First-principles data

formula	system	theory	remark	quadrupole interaction constant C_Q of the ⁷¹Ga nucleus [MHz]
amorphous In-Ga oxide (In:Ga = 1:5)	Ga atom (bonded to 4 O; 3.05 Å from the defect) at an O vacancy (charge 0; the missing O was bonded to 4 Ga; nearest metals Ga at 1.9 Å, Ga at 1.9 Å, Ga at 2.4 Å, Ga at 2.8 Å and Ga at 3.1 Å)	HSE06 on r2SCAN geometries	such values missed their lab check; a learned potential made the glass; includes a lasting rearrangement of the glass	16.7